Simulation summary

diamond cubic Si, Mo$_\text{i}$ center, charge +1, spin 1/2, about C3v symmetry, nucleus: Si with 4 Si at 2.34 to 2.35 Å, 4.83 Å from the atom with the most spin by DD-PBE0 on HSE06 geometries (remark: sensitive to the k-mesh) => net spin on the atom (in its Voronoi cell) 0.046 electrons